Simulation summary

crystal & symmetry & case & theory & remark & result \\
\hline
GaIn$_{2}$P$_{2}$Sb & #156 & V$_{In}$[0] center (next to 1 P and 3 Sb), 24-atom supercell & PBE+D3(BJ) & doubtful & net spin magnetisation per cell 0.000 μB; maximum local spin moment 0.000 μB \\
HgCd$_{2}$SeTe$_{2}$ & #156 & - & PET-MAD-S 1.6 (machine-learned potential) & - & average volume per atom 33 Å³/atom \\
yttrium scandium nitride YSc$_{4}$N$_{5}$ & #12 & - & GGA-PBEsol & without LO-TO splitting & highest-frequency Γ mode without LO–TO splitting 612 1/cm \\
Sr2ZrTiO6 & Fm-3m & - & GGA-PBEsol & - & maximum zone-centre phonon frequency ω$_{max}$ of the modelled cell 843.2 1/cm \\
Al$_{4}$PAsSb$_{2}$ & #8 & (010)-oriented surface, 8.3 Å thick film & r2SCAN meta-GGA & - & γ$_{surf}$ 0.7 J m-2 \\
beta-gallium monosulfide & #194 & nanosheet, 3-layer slab & PBE+D3(BJ) & - & mean NN distance 2.343 Å; thickness between the outermost atoms 19.97 Å; average layer spacing d$_{avg}$ 7.668 Å \\
Mo$_{4}$S$_{7}$Se & #156 & H$_{i}$[0] center, 48 atoms per supercell, pure elements as reference & DFT-LDA & doubtful: it includes the strain energy of another functional's geometry & defect formation energy 1.3 eV \\
Zr-Ni-Zn-Al compound Zr$_{2}$NiZnAl$_{2}$ & #12 & - & GGA-PBEsol & - & E$_{form}$ -0.4 eV per atom \\
VN (vanadium(III) nitride) & #186 & (11$\bar{2}$0)-oriented surface, 5.9 Å thick film & GGA-PBEsol & - & conduction band minimum below the vacuum level 4.5 eV \\
potassium silver telluride KAgTe & #129 & (100)-oriented surface, 14.2 Å thick film & GGA-PBE & doubtful: it includes the strain energy of another functional's geometry & γ$_{surf}$ 0.2 J m-2 \\
W3Mo2Si10 & Fmmm & - & MACE-MPA-0 (machine-learned potential) & without LO-TO splitting & highest-frequency Γ mode without LO–TO splitting 397 1/cm \\
LiGeSi & #160 & (11$\bar{2}$0)-oriented surface, 9.7 Å thick film & RPBE+D3 & - & DOS within ~0.2 eV of E$_{F}$ 0.283 states/eV per atom \\
gallium aluminum phosphide Ga$_{2}$AlP$_{3}$ & #44 & (100)-oriented surface, 7.7 Å thick film & GGA-PBE & - & theoretical band gap E$_{g}$ 1.3 eV \\
MnP2SnS6 & C2 & sheet, 2 layers & rev-vdW-DF2 & doubtful & effective mass of electrons 2.54 mₑ \\
orthorhombic platinum monogermanide & - & (010)-oriented surface, 3.7 Å thick film & GGA-PBEsol & - & mean NN distance 2.532 Å; film thickness t from the outermost nuclear positions 2.853 Å; minimum atomic pair distance r$_{min}$ 2.532 Å \\
magnesium zinc oxide MgZnO$_{2}$ & #156 & Mg$_{i}$[0] center, 36-atom supercell & GGA-PBEsol & - & largest displacement of a host atom 0.730 Å \\
Nb-W-Mo compound NbWMo & #42 & (100)-oriented surface, 6.3 Å thick film & GGA-PBE & - & DOS within ~0.2 eV of E$_{F}$ 1.370 states/eV per atom \\
Au-Cu-Sn compound AuCuSn$_{2}$ & #149 & Ag$_{Cu}$ center (site 1 of 3), dopant: Ag, 16.7% & GGA-PBEsol & - & DOS within ~0.4 eV of E$_{F}$ 0.353 states/eV per atom \\
cadmium magnesium selenide Cd$_{2}$MgSe$_{3}$ & #119 & (100)-oriented surface, 6.4 Å thick film & HSE06@PBE & - & ionization potential 6.3 eV \\
V$_{2}$ScN$_{2}$Br & #187 & - & GGA-PBE & - & theoretical band gap E$_{g}$ 0.0 eV \\
CsCl-type RhMg & - & - & rVV10 & - & theoretical band gap E$_{g}$ 0.0 eV \\
WVS₃Se & P3m1 & - & PBE+D3(BJ) & - & DOS within ~0.4 eV of E$_{F}$ 0.338 states/eV per atom; spin polarisation of the electronic states near the Fermi level -24.35 %; maximum local spin moment 0.604 μB \\
Hf$_{3}$Se$_{5}$S & #157 & nanosheet, 1 monolayer & DFT-LDA & - & ionization potential 5.9 eV \\
magnesium ruthenium nitride MgRuN$_{2}$ & #160 & - & BLYP & - & mean Fermi velocity ⟨v$_{F}$⟩ 1.804 10⁵ m/s \\